Relaxed structures from a DFT study of the etch step (*CH2)Si(CH3)3 + HCl(g) → *CH3 + SiCl(CH3)3(g) (HCl breaking the last Si-C back bond) on α-cristobalite SiO2(101) with 4.9 single silanols per nm²

They can include metastable forms, forms that only their symmetry keeps from distorting, and reference structures, such as a clean host or a free molecule. Many lattices were held, and may come from another functional. Learned potentials proposed many of the starting structures, and made any amorphous part.

A slab (4 C, 26 H, 63 O and 33 Si atoms), relaxed in r2SCAN+rVV10 with the first 40 atoms held:
126
Lattice="12.8567 0 0 -2.0524 12.6918 0 0 0 25" pbc="T T F"
H 7.08 2.814 6
H 3.353 5.987 6
H -0.375 9.16 6
H 8.755 12.333 6
H 1.73 0.184 6.474
H 10.859 3.357 6.474
H 7.132 6.53 6.474
H 3.405 9.703 6.474
O 5.86 1.102 7.332
O 2.133 4.275 7.332
O 11.262 7.448 7.332
O 7.535 10.621 7.332
Si 6.589 2.542 7.355
Si 2.862 5.715 7.355
Si -0.866 8.888 7.355
Si 8.264 12.061 7.355
Si 2.254 0.295 7.843
O 9.267 0.518 7.774
Si 11.383 3.467 7.843
O 5.539 3.691 7.774
Si 7.656 6.64 7.843
O 1.812 6.864 7.774
Si 3.929 9.813 7.843
O 10.941 10.037 7.774
O 0 2.816 7.898
O 9.129 5.989 7.898
O 5.402 9.162 7.898
O 1.675 12.335 7.898
Si 5.232 0.017 8.345
O 2.383 1.84 8.29
Si 1.505 3.19 8.345
O 11.512 5.013 8.29
Si 10.634 6.363 8.345
O 7.785 8.186 8.29
Si 6.907 9.536 8.345
O 4.058 11.358 8.29
O 7.806 2.577 8.414
O 4.078 5.75 8.414
O 0.351 8.923 8.414
O 9.481 12.096 8.414
Si 9.109 1.723 8.847
Si 10.776 11.238 8.849
O 10.409 2.679 8.863
Si 5.378 4.89 8.852
O 6.679 5.848 8.865
Si 1.651 8.066 8.856
O 2.954 9.021 8.867
O -0.772 12.187 8.869
O 5.26 0.628 9.838
O 1.536 3.834 9.823
O 10.672 7.014 9.818
O 6.896 10.168 9.833
O 8.942 1.153 10.345
O 5.19 4.29 10.341
O 10.529 10.667 10.34
O 1.456 7.507 10.362
O 0.126 2.129 11.231
O 9.179 5.355 11.197
Si 9.981 6.761 11.247
Si 4.619 0.405 11.298
Si 0.874 3.567 11.263
O 5.442 8.548 11.302
Si 6.244 9.958 11.296
O 1.758 11.688 11.312
O 3.59 1.619 11.597
O -0.17 4.753 11.598
O 8.967 7.969 11.578
O 5.263 11.182 11.662
Si 9.423 1.393 11.871
Si 5.67 4.519 11.873
Si 1.919 7.685 11.906
Si 11.039 10.841 11.864
O -0.347 10.19 12.009
O 10.888 0.767 12.138
O 7.145 3.913 12.129
O 3.391 7.078 12.145
O 9.556 2.963 12.236
O 5.783 6.091 12.207
Si 8.687 4.318 12.349
O 2.008 9.243 12.341
O -1.667 12.397 12.276
O 5.762 0.441 12.434
Si 12.443 1.106 12.375
O 2.033 3.605 12.393
O 11.134 6.753 12.383
Si 4.939 7.457 12.397
O 7.431 9.954 12.398
Si 1.167 10.619 12.367
Si 3.358 2.741 12.742
Si -0.407 5.881 12.739
Si 8.736 9.07 12.746
O 8.359 0.653 12.819
O 4.623 3.743 12.835
O 0.864 6.876 12.834
O 10.018 10.056 12.844
Si 5.058 12.299 12.845
O -0.172 1.799 13.833
O 8.912 5.026 13.805
O 1.282 11.359 13.823
O 5.146 8.034 13.9
H 0.744 1.781 14.15
H 9.817 4.977 14.148
O 8.404 8.311 14.15
O 3.011 2.007 14.159
O -0.767 5.158 14.155
H 8.69 7.391 14.228
H 6.06 8.111 14.204
H 3.393 1.13 14.289
H -0.412 4.272 14.301
H 4.996 10.485 14.451
C 4.887 11.576 14.518
H 8.121 12.131 14.458
H 1.085 10.826 14.598
H 3.856 11.75 14.852
H 8.268 1.907 15.156
H 7.95 10.663 15.432
C 7.82 11.75 15.437
Si 6.056 12.209 15.856
C 7.924 1.37 16.044
H 6.88 1.652 16.217
H 8.512 12.158 16.181
H 8.505 1.731 16.899
H 5.617 10.294 17.383
C 5.574 11.384 17.467
H 4.556 11.654 17.764
H 6.244 11.68 18.28

A slab (4 C, 1 Cl, 27 H, 63 O and 33 Si atoms), relaxed in r2SCAN+rVV10 with the first 40 atoms held:
128
Lattice="12.8567 0 0 -2.0524 12.6918 0 0 0 25" pbc="T T F"
H 7.08 2.814 6
H 3.353 5.987 6
H -0.375 9.16 6
H 8.755 12.333 6
H 1.73 0.184 6.474
H 10.859 3.357 6.474
H 7.132 6.53 6.474
H 3.405 9.703 6.474
O 5.86 1.102 7.332
O 2.133 4.275 7.332
O 11.262 7.448 7.332
O 7.535 10.621 7.332
Si 6.589 2.542 7.355
Si 2.862 5.715 7.355
Si -0.866 8.888 7.355
Si 8.264 12.061 7.355
Si 2.254 0.295 7.843
O 9.267 0.518 7.774
Si 11.383 3.467 7.843
O 5.539 3.691 7.774
Si 7.656 6.64 7.843
O 1.812 6.864 7.774
Si 3.929 9.813 7.843
O 10.941 10.037 7.774
O 0 2.816 7.898
O 9.129 5.989 7.898
O 5.402 9.162 7.898
O 1.675 12.335 7.898
Si 5.232 0.017 8.345
O 2.383 1.84 8.29
Si 1.505 3.19 8.345
O 11.512 5.013 8.29
Si 10.634 6.363 8.345
O 7.785 8.186 8.29
Si 6.907 9.536 8.345
O 4.058 11.358 8.29
O 7.806 2.577 8.414
O 4.078 5.75 8.414
O 0.351 8.923 8.414
O 9.481 12.096 8.414
Si 9.11 1.722 8.849
Si 10.776 11.238 8.849
O 10.41 2.679 8.865
Si 5.379 4.891 8.851
O 6.68 5.849 8.866
Si 1.651 8.065 8.855
O 2.953 9.021 8.867
O -0.772 12.188 8.869
O 5.24 0.632 9.84
O 1.531 3.838 9.82
O 10.674 7.021 9.815
O 6.91 10.168 9.831
O 5.196 4.289 10.34
O 10.53 10.664 10.339
O 8.945 1.155 10.351
O 1.459 7.499 10.359
O 0.122 2.139 11.241
O 9.186 5.361 11.19
Si 9.983 6.77 11.243
Si 4.608 0.416 11.309
Si 0.87 3.577 11.261
O 5.432 8.566 11.3
Si 6.247 9.968 11.288
O 1.749 11.699 11.325
O 3.593 1.634 11.636
O -0.175 4.764 11.594
O 8.966 7.977 11.574
O 5.278 11.208 11.629
Si 9.426 1.396 11.878
Si 5.681 4.531 11.868
Si 1.924 7.685 11.901
Si 11.043 10.841 11.862
O -0.347 10.186 12.012
O 7.153 3.924 12.133
O 3.396 7.078 12.147
O 10.891 0.771 12.152
O 9.56 2.969 12.235
O 5.796 6.106 12.186
Si 8.697 4.328 12.346
O 2.017 9.244 12.323
O -1.663 12.398 12.265
O 5.77 0.451 12.429
Si 12.449 1.107 12.382
O 2.033 3.63 12.382
O 11.135 6.766 12.382
Si 4.943 7.463 12.39
O 7.428 9.961 12.399
Si 1.168 10.616 12.375
Si -0.407 5.892 12.736
Si 8.734 9.077 12.742
O 8.363 0.66 12.836
Si 3.356 2.777 12.759
O 4.634 3.767 12.839
O 0.869 6.881 12.835
O 10.015 10.063 12.844
Si 5.061 12.302 12.826
O -0.159 1.787 13.844
O 8.933 5.04 13.798
O 1.295 11.335 13.831
O 5.159 8.03 13.896
H 9.845 5.004 14.126
O 8.393 8.317 14.144
H 0.758 1.769 14.158
O 2.967 2.123 14.197
O -0.775 5.169 14.151
H 8.705 7.407 14.238
H 6.078 8.098 14.194
H -0.403 4.292 14.309
H 4.983 10.429 14.353
C 4.87 11.516 14.472
H 8.087 12.108 14.478
H 3.511 1.423 14.577
H 1.141 10.811 14.621
H 3.829 11.664 14.787
H 8.34 1.79 15.344
H 7.977 10.622 15.437
C 7.797 11.702 15.451
Si 6.013 12.073 15.856
C 7.85 1.225 16.143
H 6.807 1.562 16.15
H 8.462 12.135 16.205
Cl 4.018 0.285 16.831
H 5.296 0.407 16.845
H 8.301 1.531 17.092
H 5.657 10.054 17.246
C 5.546 11.131 17.409
H 4.511 11.299 17.724
H 6.194 11.407 18.246

A slab (4 C, 1 Cl, 27 H, 63 O and 33 Si atoms), relaxed in r2SCAN+rVV10 with the first 40 atoms held:
128
Lattice="12.8567 0 0 -2.0524 12.6918 0 0 0 25" pbc="T T F"
H 7.08 2.814 6
H 3.353 5.987 6
H -0.375 9.16 6
H 8.755 12.333 6
H 1.73 0.184 6.474
H 10.859 3.357 6.474
H 7.132 6.53 6.474
H 3.405 9.703 6.474
O 5.86 1.102 7.332
O 2.133 4.275 7.332
O 11.262 7.448 7.332
O 7.535 10.621 7.332
Si 6.589 2.542 7.355
Si 2.862 5.715 7.355
Si -0.866 8.888 7.355
Si 8.264 12.061 7.355
Si 2.254 0.295 7.843
O 9.267 0.518 7.774
Si 11.383 3.467 7.843
O 5.539 3.691 7.774
Si 7.656 6.64 7.843
O 1.812 6.864 7.774
Si 3.929 9.813 7.843
O 10.941 10.037 7.774
O 0 2.816 7.898
O 9.129 5.989 7.898
O 5.402 9.162 7.898
O 1.675 12.335 7.898
Si 5.232 0.017 8.345
O 2.383 1.84 8.29
Si 1.505 3.19 8.345
O 11.512 5.013 8.29
Si 10.634 6.363 8.345
O 7.785 8.186 8.29
Si 6.907 9.536 8.345
O 4.058 11.358 8.29
O 7.806 2.577 8.414
O 4.078 5.75 8.414
O 0.351 8.923 8.414
O 9.481 12.096 8.414
Si 9.112 1.725 8.844
O 10.409 2.682 8.865
Si 5.378 4.891 8.854
O 6.679 5.85 8.863
Si 1.65 8.064 8.857
O 2.954 9.021 8.864
Si 10.775 11.235 8.852
O -0.774 12.187 8.867
O 1.518 3.859 9.806
O 10.685 7.029 9.808
O 6.938 10.165 9.832
O 5.211 0.609 9.856
O 5.205 4.302 10.349
O 10.514 10.655 10.335
O 8.961 1.158 10.351
O 1.468 7.488 10.355
O 9.174 5.392 11.185
Si 9.988 6.79 11.233
Si 4.579 0.428 11.337
O 0.155 2.16 11.259
Si 0.877 3.611 11.26
O 5.429 8.574 11.282
Si 6.272 9.951 11.279
O 1.73 11.722 11.431
O 8.971 8.006 11.539
O -0.187 4.785 11.59
O 5.309 11.211 11.603
O 3.62 1.676 11.683
Si 9.48 1.437 11.859
Si 5.686 4.547 11.88
Si 1.927 7.704 11.897
Si 11.058 10.833 11.851
O -0.349 10.151 11.966
O 7.163 3.94 12.136
O 3.4 7.086 12.149
O 10.926 0.798 12.151
O 9.586 3.006 12.206
O 5.815 6.129 12.19
O -1.642 12.395 12.229
O 2.059 3.704 12.349
Si 8.704 4.353 12.341
O 2.04 9.263 12.286
O 5.796 0.439 12.422
Si 12.496 1.11 12.39
O 11.128 6.788 12.379
Si 4.943 7.473 12.38
O 7.422 9.954 12.423
Si 1.133 10.601 12.452
Si -0.407 5.918 12.731
Si 8.752 9.077 12.731
Si 5.116 12.362 12.717
O 8.403 0.703 12.825
Si 3.348 2.831 12.803
O 0.87 6.9 12.827
O 10.01 10.083 12.844
O 4.644 3.807 12.862
O 8.954 5.052 13.797
O -0.114 1.751 13.864
O 5.184 8.083 13.874
O 1.047 11.084 13.971
H 9.869 5.002 14.12
O 8.419 8.28 14.117
H 0.809 1.763 14.172
O 2.897 2.226 14.225
O -0.789 5.21 14.151
H 8.741 7.37 14.186
H 6.106 8.06 14.167
H 4.733 10.503 14.311
H -0.326 4.397 14.384
C 5.156 11.505 14.416
H 6.256 11.522 14.392
H 1.625 11.717 14.456
H 3.517 1.645 14.74
H 4.474 12.259 14.92
Cl 4.716 0.353 15.662
H 8.141 11.137 15.83
H 7.352 9.557 15.908
H 8.69 0.996 16.28
C 7.391 10.547 16.368
Si 5.749 11.403 16.431
H 4.352 9.411 16.757
C 7.999 0.473 16.949
H 7.045 1.003 16.959
C 4.428 10.395 17.227
H 3.46 10.897 17.167
H 7.759 10.419 17.393
H 8.433 0.501 17.954
H 4.684 10.246 18.281

A slab (4 C, 1 Cl, 27 H, 63 O and 33 Si atoms), relaxed in r2SCAN+rVV10 with the first 40 atoms held:
128
Lattice="12.8567 0 0 -2.0524 12.6918 0 0 0 25" pbc="T T F"
H 7.08 2.814 6
H 3.353 5.987 6
H -0.375 9.16 6
H 8.755 12.333 6
H 1.73 0.184 6.474
H 10.859 3.357 6.474
H 7.132 6.53 6.474
H 3.405 9.703 6.474
O 5.86 1.102 7.332
O 2.133 4.275 7.332
O 11.262 7.448 7.332
O 7.535 10.621 7.332
Si 6.589 2.542 7.355
Si 2.862 5.715 7.355
Si -0.866 8.888 7.355
Si 8.264 12.061 7.355
Si 2.254 0.295 7.843
O 9.267 0.518 7.774
Si 11.383 3.467 7.843
O 5.539 3.691 7.774
Si 7.656 6.64 7.843
O 1.812 6.864 7.774
Si 3.929 9.813 7.843
O 10.941 10.037 7.774
O 0 2.816 7.898
O 9.129 5.989 7.898
O 5.402 9.162 7.898
O 1.675 12.335 7.898
Si 5.232 0.017 8.345
O 2.383 1.84 8.29
Si 1.505 3.19 8.345
O 11.512 5.013 8.29
Si 10.634 6.363 8.345
O 7.785 8.186 8.29
Si 6.907 9.536 8.345
O 4.058 11.358 8.29
O 7.806 2.577 8.414
O 4.078 5.75 8.414
O 0.351 8.923 8.414
O 9.481 12.096 8.414
Si 9.111 1.723 8.849
O 10.409 2.681 8.866
Si 5.378 4.891 8.855
O 6.679 5.849 8.864
Si 1.65 8.064 8.856
O 2.954 9.021 8.864
Si 10.776 11.236 8.851
O -0.773 12.187 8.867
O 1.517 3.876 9.795
O 10.683 7.022 9.813
O 6.94 10.176 9.828
O 5.211 0.602 9.861
O 5.204 4.299 10.349
O 10.518 10.658 10.334
O 8.96 1.155 10.357
O 1.462 7.489 10.354
O 0.173 2.151 11.228
Si 0.878 3.612 11.244
O 9.187 5.372 11.191
Si 9.994 6.774 11.24
O 5.441 8.554 11.242
Si 6.277 9.938 11.271
Si 4.598 0.422 11.351
O 1.746 11.717 11.451
O -0.197 4.772 11.587
O 8.976 7.987 11.556
O 5.302 11.179 11.627
O 3.635 1.667 11.706
Si 11.064 10.835 11.849
Si 9.484 1.414 11.87
Si 5.688 4.54 11.88
Si 1.926 7.693 11.895
O -0.343 10.15 11.962
O 10.944 0.799 12.145
O 7.163 3.931 12.136
O 3.403 7.079 12.133
O 9.573 2.982 12.228
O 5.819 6.121 12.188
O -1.628 12.396 12.23
O 2.069 3.72 12.318
Si 8.705 4.338 12.349
Si 4.947 7.467 12.348
O 2.039 9.248 12.3
O 5.82 0.429 12.431
Si 12.514 1.117 12.375
O 11.136 6.777 12.386
O 7.423 9.934 12.416
Si 1.137 10.591 12.459
Si -0.404 5.9 12.734
Si 8.761 9.073 12.734
Si 5.125 12.329 12.744
O 8.43 0.648 12.84
Si 3.343 2.841 12.799
O 0.878 6.879 12.827
O 10.016 10.084 12.837
O 4.645 3.808 12.868
O -0.078 1.788 13.831
O 8.954 5.045 13.8
O 5.194 8.105 13.833
O 1.059 11.057 13.984
H 0.851 1.818 14.127
H 9.865 4.989 14.129
H 6.128 8.12 14.092
O 8.427 8.306 14.134
O 2.843 2.265 14.217
O -0.777 5.186 14.152
H 8.765 7.405 14.233
H 4.806 10.433 14.163
H -0.341 4.351 14.36
H 1.578 11.759 14.442
C 5.093 11.452 14.453
H 3.447 1.676 14.747
H 6.161 11.595 14.651
H 4.313 12.129 14.912
Cl 4.62 0.408 15.637
H 3.41 9.044 15.879
H 6.319 8.63 16.127
H 7.437 10.004 16.098
Si 5.068 10.753 16.449
H 2.608 10.513 16.497
C 6.525 9.612 16.555
C 3.469 9.853 16.613
H 8.358 0.03 17.255
H 6.6 0.292 17.377
C 5.346 12.251 17.491
H 3.431 9.401 17.612
H 6.738 9.461 17.62
H 5.386 11.936 18.54

A slab (4 C, 1 Cl, 27 H, 63 O and 33 Si atoms), relaxed in r2SCAN+rVV10 with the first 40 atoms held:
128
Lattice="12.8567 0 0 -2.0524 12.6918 0 0 0 25" pbc="T T F"
H 7.08 2.814 6
H 3.353 5.987 6
H -0.375 9.16 6
H 8.755 12.333 6
H 1.73 0.184 6.474
H 10.859 3.357 6.474
H 7.132 6.53 6.474
H 3.405 9.703 6.474
O 5.86 1.102 7.332
O 2.133 4.275 7.332
O 11.262 7.448 7.332
O 7.535 10.621 7.332
Si 6.589 2.542 7.355
Si 2.862 5.715 7.355
Si -0.866 8.888 7.355
Si 8.264 12.061 7.355
Si 2.254 0.295 7.843
O 9.267 0.518 7.774
Si 11.383 3.467 7.843
O 5.539 3.691 7.774
Si 7.656 6.64 7.843
O 1.812 6.864 7.774
Si 3.929 9.813 7.843
O 10.941 10.037 7.774
O 0 2.816 7.898
O 9.129 5.989 7.898
O 5.402 9.162 7.898
O 1.675 12.335 7.898
Si 5.232 0.017 8.345
O 2.383 1.84 8.29
Si 1.505 3.19 8.345
O 11.512 5.013 8.29
Si 10.634 6.363 8.345
O 7.785 8.186 8.29
Si 6.907 9.536 8.345
O 4.058 11.358 8.29
O 7.806 2.577 8.414
O 4.078 5.75 8.414
O 0.351 8.923 8.414
O 9.481 12.096 8.414
Si 9.108 1.721 8.849
Si 10.776 11.238 8.85
O 10.409 2.677 8.866
Si 5.379 4.892 8.851
O 6.681 5.848 8.866
Si 1.649 8.066 8.858
O 2.955 9.018 8.866
O -0.773 12.189 8.868
O 5.263 0.632 9.836
O 1.542 3.823 9.829
O 10.671 7.012 9.819
O 6.913 10.17 9.83
O 8.921 1.152 10.347
O 5.2 4.297 10.345
O 10.528 10.674 10.342
O 1.444 7.513 10.364
O 0.112 2.12 11.226
O 9.193 5.344 11.203
Si 4.612 0.387 11.289
Si 0.881 3.546 11.269
Si 9.989 6.755 11.25
O 5.453 8.539 11.274
Si 6.252 9.95 11.285
O 1.755 11.672 11.29
O 3.583 1.603 11.594
O -0.153 4.739 11.612
O 8.971 7.957 11.591
O 5.265 11.173 11.64
Si 9.41 1.371 11.874
Si 5.679 4.532 11.874
Si 1.915 7.694 11.908
Si 11.052 10.837 11.864
O -0.339 10.189 11.992
O 10.878 0.741 12.107
O 3.389 7.075 12.117
O 9.549 2.943 12.239
O 7.15 3.928 12.154
O 5.778 6.1 12.223
O 2.013 9.244 12.349
O -1.658 12.396 12.286
O 5.756 0.418 12.428
Si 12.426 1.091 12.362
O 2.036 3.553 12.405
Si 8.702 4.309 12.355
O 11.144 6.741 12.384
Si 4.929 7.47 12.381
O 7.43 9.943 12.398
Si 1.171 10.622 12.387
Si 3.384 2.719 12.746
Si -0.394 5.874 12.743
Si 8.742 9.071 12.747
O 8.355 0.634 12.838
O 4.634 3.746 12.838
O 0.876 6.866 12.839
O 10.021 10.058 12.839
Si 5.053 12.279 12.826
O -0.221 1.796 13.823
O 8.954 5.004 13.816
O 5.099 8.074 13.874
O 1.284 11.251 13.875
H 1.206 12.205 13.998
O 3.154 1.908 14.141
H 9.881 5.002 14.105
H 0.658 1.687 14.209
O -0.769 5.144 14.156
H 6.001 8.198 14.198
O 8.412 8.33 14.161
H -0.432 4.249 14.284
H 8.74 7.429 14.262
H 4.163 10.655 14.417
H 6.424 2.367 14.537
C 4.867 11.489 14.469
H 5.828 11.104 14.822
H 5.274 5.357 14.922
H 3.506 2.268 14.974
H 7.969 2.927 15.178
H 4.49 12.202 15.206
C 6.985 2.539 15.459
H 6.86 5.836 15.532
C 5.892 5.415 15.82
H 7.134 1.58 15.962
H 5.406 6.105 16.513
Si 6.136 3.744 16.579
Cl 4.204 2.968 16.948
H 7.948 4.287 18.149
C 6.955 3.836 18.241
H 7.076 2.842 18.678
H 6.373 4.446 18.936

A slab (4 C, 1 Cl, 27 H, 63 O and 33 Si atoms), relaxed in r2SCAN+rVV10 with the first 40 atoms held:
128
Lattice="12.8567 0 0 -2.0524 12.6918 0 0 0 25" pbc="T T F"
H 7.08 2.814 6
H 3.353 5.987 6
H -0.375 9.16 6
H 8.755 12.333 6
H 1.73 0.184 6.474
H 10.859 3.357 6.474
H 7.132 6.53 6.474
H 3.405 9.703 6.474
O 5.86 1.102 7.332
O 2.133 4.275 7.332
O 11.262 7.448 7.332
O 7.535 10.621 7.332
Si 6.589 2.542 7.355
Si 2.862 5.715 7.355
Si -0.866 8.888 7.355
Si 8.264 12.061 7.355
Si 2.254 0.295 7.843
O 9.267 0.518 7.774
Si 11.383 3.467 7.843
O 5.539 3.691 7.774
Si 7.656 6.64 7.843
O 1.812 6.864 7.774
Si 3.929 9.813 7.843
O 10.941 10.037 7.774
O 0 2.816 7.898
O 9.129 5.989 7.898
O 5.402 9.162 7.898
O 1.675 12.335 7.898
Si 5.232 0.017 8.345
O 2.383 1.84 8.29
Si 1.505 3.19 8.345
O 11.512 5.013 8.29
Si 10.634 6.363 8.345
O 7.785 8.186 8.29
Si 6.907 9.536 8.345
O 4.058 11.358 8.29
O 7.806 2.577 8.414
O 4.078 5.75 8.414
O 0.351 8.923 8.414
O 9.481 12.096 8.414
Si 9.111 1.722 8.848
Si 10.776 11.239 8.848
O 10.409 2.68 8.862
Si 5.379 4.891 8.852
O 6.679 5.849 8.863
Si 1.651 8.063 8.851
O 2.95 9.025 8.868
O -0.77 12.185 8.869
O 1.534 3.865 9.803
O 10.682 7.027 9.812
O 6.914 10.175 9.828
O 5.211 0.596 9.861
O 8.958 1.152 10.347
O 5.206 4.29 10.343
O 1.463 7.467 10.342
O 10.53 10.671 10.34
O 0.197 2.133 11.232
Si 0.893 3.595 11.249
O 9.204 5.374 11.197
Si 10.001 6.781 11.247
O 5.432 8.595 11.303
Si 6.261 9.988 11.291
Si 4.645 0.453 11.368
O 1.762 11.755 11.512
O -0.183 4.754 11.589
O 8.988 7.989 11.58
O 5.302 11.234 11.635
O 3.646 1.685 11.69
Si 9.474 1.405 11.862
Si 5.717 4.555 11.86
Si 1.95 7.648 11.875
Si 11.058 10.842 11.857
O -0.334 10.167 11.977
O 10.945 0.785 12.107
O 7.181 3.925 12.117
O 5.855 6.135 12.146
O 3.426 7.049 12.11
O 9.601 2.979 12.208
O 2.073 3.701 12.343
Si 8.724 4.326 12.343
O 2.045 9.217 12.267
O -1.619 12.394 12.269
Si 12.499 1.111 12.37
O 11.16 6.777 12.379
Si 4.965 7.466 12.374
O 7.448 9.971 12.395
Si 1.17 10.56 12.401
O 5.84 0.495 12.45
Si -0.393 5.885 12.732
Si 8.751 9.088 12.748
O 8.433 0.668 12.835
Si 3.383 2.86 12.781
O 0.896 6.863 12.823
O 10.037 10.07 12.849
Si 5.122 12.325 12.846
O 4.669 3.836 12.862
O -0.127 1.802 13.828
O 8.948 5.019 13.804
O 5.15 8.009 13.891
O 1.204 11.034 13.984
H 9.852 4.967 14.15
H 0.787 1.81 14.155
O 2.928 2.273 14.222
O -0.758 5.173 14.152
H 6.059 8.081 14.213
O 8.413 8.334 14.152
H -0.376 4.303 14.323
H 8.723 7.424 14.25
H 5.187 10.473 14.398
C 4.976 11.546 14.494
H 0.96 10.327 14.593
H 8.183 12.297 14.569
H 3.526 1.803 14.821
H 3.934 11.613 14.825
H 8.177 1.931 15.195
H 1.649 12.168 15.196
H 8.028 10.773 15.456
C 7.857 11.853 15.513
Si 6.062 12.225 15.881
C 7.847 1.374 16.076
H 6.79 1.606 16.244
Cl 3.984 0.165 16.282
H 8.504 12.244 16.306
H 8.406 1.752 16.938
H 5.692 10.266 17.366
C 5.566 11.35 17.46
H 4.518 11.541 17.707
H 6.175 11.681 18.308

A slab (4 C, 1 Cl, 27 H, 63 O and 33 Si atoms), relaxed in r2SCAN+rVV10 with the first 40 atoms held:
128
Lattice="12.8567 0 0 -2.0524 12.6918 0 0 0 25" pbc="T T F"
H 7.08 2.814 6
H 3.353 5.987 6
H -0.375 9.16 6
H 8.755 12.333 6
H 1.73 0.184 6.474
H 10.859 3.357 6.474
H 7.132 6.53 6.474
H 3.405 9.703 6.474
O 5.86 1.102 7.332
O 2.133 4.275 7.332
O 11.262 7.448 7.332
O 7.535 10.621 7.332
Si 6.589 2.542 7.355
Si 2.862 5.715 7.355
Si -0.866 8.888 7.355
Si 8.264 12.061 7.355
Si 2.254 0.295 7.843
O 9.267 0.518 7.774
Si 11.383 3.467 7.843
O 5.539 3.691 7.774
Si 7.656 6.64 7.843
O 1.812 6.864 7.774
Si 3.929 9.813 7.843
O 10.941 10.037 7.774
O 0 2.816 7.898
O 9.129 5.989 7.898
O 5.402 9.162 7.898
O 1.675 12.335 7.898
Si 5.232 0.017 8.345
O 2.383 1.84 8.29
Si 1.505 3.19 8.345
O 11.512 5.013 8.29
Si 10.634 6.363 8.345
O 7.785 8.186 8.29
Si 6.907 9.536 8.345
O 4.058 11.358 8.29
O 7.806 2.577 8.414
O 4.078 5.75 8.414
O 0.351 8.923 8.414
O 9.481 12.096 8.414
Si 9.108 1.723 8.844
Si 10.775 11.239 8.85
O 10.41 2.678 8.864
Si 5.378 4.89 8.853
O 6.68 5.847 8.866
Si 1.651 8.067 8.86
O 2.955 9.02 8.867
O -0.772 12.187 8.869
O 5.288 0.632 9.831
O 1.542 3.815 9.834
O 10.671 7.008 9.82
O 6.89 10.166 9.835
O 8.922 1.149 10.336
O 5.186 4.291 10.343
O 10.525 10.675 10.343
O 1.455 7.532 10.376
O 0.111 2.112 11.232
O 9.189 5.335 11.198
O 1.778 11.649 11.249
Si 4.632 0.371 11.275
Si 0.883 3.537 11.276
Si 9.986 6.744 11.251
O 5.47 8.517 11.305
Si 6.25 9.94 11.302
O 3.581 1.573 11.557
O -0.144 4.734 11.621
O 8.971 7.948 11.588
O 5.254 11.145 11.69
Si 9.406 1.373 11.861
Si 5.668 4.499 11.877
Si 1.917 7.695 11.923
Si 11.039 10.836 11.867
O -0.341 10.197 11.995
O 10.87 0.733 12.099
O 7.146 3.899 12.12
O 3.391 7.089 12.147
O 9.554 2.941 12.236
O 5.764 6.064 12.241
Si 8.689 4.299 12.348
Si 1.171 10.63 12.348
O -1.674 12.39 12.3
O 5.752 0.409 12.429
Si 12.413 1.089 12.368
O 2.038 3.532 12.415
O 11.144 6.733 12.382
Si 4.942 7.446 12.408
O 2 9.247 12.393
O 7.447 9.946 12.395
Si 3.379 2.676 12.722
O 8.346 0.635 12.809
O 4.626 3.695 12.828
Si -0.396 5.868 12.751
O 0.869 6.87 12.844
Si 8.743 9.056 12.751
O 10.031 10.036 12.845
Si 5.048 12.276 12.861
O -0.254 1.795 13.83
O 8.907 5.005 13.805
O 1.271 11.472 13.752
O 5.142 8.035 13.906
H 3.23 0.889 14.017
O 3.13 1.852 14.123
H 0.619 1.7 14.232
H 9.806 4.948 14.162
O -0.757 5.149 14.168
H 8.698 7.388 14.247
H 6.053 8.116 14.219
O 8.405 8.304 14.156
H -0.428 4.251 14.301
H 8.128 12.087 14.422
H 4.969 10.497 14.508
H 1.201 11.012 14.593
C 4.886 11.591 14.55
H 3.871 11.807 14.906
H 8.299 1.918 15.085
H 7.953 10.65 15.441
C 7.839 11.738 15.417
H 3.786 1.478 15.907
Si 6.09 12.237 15.857
C 7.993 1.405 16.001
H 8.551 12.157 16.137
H 6.961 1.697 16.222
H 8.618 1.778 16.818
Cl 4.039 0.644 16.865
H 5.679 10.368 17.449
C 5.627 11.46 17.494
H 4.61 11.735 17.787
H 6.301 11.791 18.29
